We ran RPBE on intragranular diffusion of Be in bulk Rh (remark: the same calculation in r2SCAN missed its lab check) and found that its migration barrier of the pair of substitutional Be and a vacancy on Rh sites is 1.10 eV and its migration barrier of the Be interstitial or interstitialcy is 2.13 eV.